Computed values

According to SG4, AuOP₂Y₂(110) surface (C2/m, #12) (3.8 Å thick film) has a computed band gap of 0.86 eV.
At the hybrid DFT (HSE06) level, Nb₂Ta(001) surface (I4/mmm, #139) (4.9 Å thick film) shows a computed band gap of 0.00 eV.
According to DFT (r2SCAN), a (0001) slab of NbNi₃ (around 13 angstroms thick, outermost niobium swapped out for vanadium) has a computed band gap of 0.00 eV.
According to hybrid DFT (HSE06), Au₃V(110) surface (P4/nmm, #129) (11.0 Å thick film) has a computed band gap of 0.00 eV.
At the hybrid DFT (HSE06) level, a (110) film of InGaAs2 (about 8 Å thick, with Sb for the outermost As) shows a computed band gap of 1.14 eV.
According to HSE12s, the (001) surface of Fe4Pt3Pd2 (C2/m) (7.7 Å film) has a computed band gap of 0.00 eV.
At the DFT (r2SCAN) level, Co4NiCu2 (C2/m) shows a computed band gap of 0.00 eV.
At the DFT (LDA) level, Al₂BaSe₂Te₂ (Cccm, #66) shows a computed band gap of 1.99 eV.
At the hybrid DFT (HSE06) level, antifluorite lithium telluride shows a computed band gap of 3.17 eV.
According to DFT (PBEsol), Al₃Co₂Ni (Cmmm, #65) has a computed band gap of 0.00 eV.
At the hybrid DFT (HSE06) level, CdNa₂S₄Sn (I4̄, #82) shows a computed band gap of 3.05 eV.
According to hybrid DFT (HSE06), weberite-type Ag₂O₇Te₂ (remark: doubtful) has a computed band gap of 0.60 eV.